First-principles data

Pb2Fe (space group Fmmm); r²SCAN (remark: doubtful: the cell isn't fully relaxed); mean atomic volume: 22.6 A^3/atom
Tl2MgSe4 (space group R-3m); HSE06+D3(BJ); heat of formation: -0.57 eV/atom
SbS (space group P-3m1), +2.25% shear strain between [11-20] and [0001]; PET-OMat-S+D3(BJ) (machine-learned potential) (remark: without LO-TO splitting); top zone-centre optical mode: 263 cm⁻¹
CdLaMg2P3 (space group P63/mmc); HSE; c13: 30.99 GPa; c33: 109.3 GPa; c44: 29.72 GPa; Poisson's ratio (Hill): 0.262; speed of sound (longitudinal, polycrystalline): 5.442 km/s; shear sound speed (polycrystalline): 3.091 km/s
BiNbO4 (space group P2/c); GW (G0W0@r2SCAN); calculated band gap Eg: 3.19 eV; vs experiment: BiNbO4 (phase not stated): band gap 2.6 eV
AlGa2P2Sb (space group I-4m2), under 1.5 GPa; GGA-PBEsol; lowest Γ-point phonon frequency excluding acoustic modes (imaginary reported as negative): 64.05 cm⁻¹; average κL at 300 K: 18.79 W/(m K); κ_lat ⊥ c at 300 K: 21.70 W/(m K); lattice thermal conductivity (κxx + κyy + κzz)/3 at 300 K with one isotope per element: 19.11 W/(m K)
HgGa4P4Se (space group R3m), -0.75% biaxial strain in the (0001) plane; r2SCAN+D3(BJ); strain energy per atom: 1.298 meV/atom; ⟨σ∥⟩ (tension positive): -1.327 GPa
GaKGe (space group P63/mmc); HSE12s; calculated band gap Eg: 0.63 eV